DFT results

Formula  Symmetry  Method  Result
PtTa2Se2S4  C2/m, no. 12  r²SCAN+rVV10  distance between the nearest platinum and sulfur atoms 2.33 Å; distance between the nearest tantalum and sulfur atoms 2.48 Å; distance between the nearest tantalum and selenium atoms 2.62 Å
IrCoNb  P63/mmc, no. 194  DFT-r2SCAN  ΔH_f -0.4 eV/atom
Zr2TiInN  P4/mmm  DFT-r2SCAN  C11 234 GPa; C12 113 GPa; C13 91.4 GPa; C33 292 GPa; C44 81.9 GPa; C66 14.2 GPa
IrInBa4O8  Cmmm, no. 65  DFT-r2SCAN  shear modulus of elasticity 48.5 GPa; elastic modulus (E) 126 GPa; Poisson ratio 0.30; calculated density 7.13 g/cm3; bulk modulus 104 GPa; universal anisotropy 0.27
Sn2TeS6  P-31m  r²SCAN+rVV10  shear modulus of elasticity 19.0 GPa; elastic modulus (E) 47.8 GPa; Poisson ratio 0.26; calculated density 4.32 g/cm3; bulk modulus 24.2 GPa; universal anisotropy 4.6
Sc3CeRb3Se8  R-3m, no. 166  r²SCAN + spin-orbit coupling  VB spin splitting 0.00 meV; coefficient α of the SOC-induced valence-band spin splitting 0.00 eV Å; spin-orbit-induced spin splitting in the conduction band 0.00 meV; spin-splitting strength α in the conduction band 0.00 eV Å
GaY2Ge  Amm2, no. 38  DFT-r2SCAN  Ge quadrupolar coupling constant C_Q (absolute value) 26.8 MHz; highest nuclear quadrupole resonance frequency of germanium 4.45 MHz
C7H6CoN4  C2/c, no. 15  r²SCAN+rVV10  average volume of cobalt atoms by Bader partitioning 12.3 Å³; average volume of carbon atoms by Bader partitioning 10.6 Å³; average volume of nitrogen atoms by Bader partitioning 12.8 Å³; average volume of hydrogen atoms by Bader partitioning 7.1 Å³
Ag5Pd2Sr4  P2/m, no. 10  DFT-r2SCAN  C46 1.1 GPa
Np3UCs4Se8  R-3m, no. 166  r²SCAN+rVV10  cell volume per atom 34 Å³ per atom
VTl3F6  R-3m, no. 166  r²SCAN+U shifted to the HSE06 gap  long-wavelength index of refraction 1.73; optical permittivity ε_opt 2.98; index of refraction n for 589 nm light 1.75; optical birefringence (λ → ∞) 0.016; birefringence at a wavelength of 589 nm 0.018; Abbe number V_d 39
SnZnTi4N2  P-6m2, no. 187  DFT-r2SCAN  principal EFG component V_zz at the N site -0.02 ×10²¹ V/m²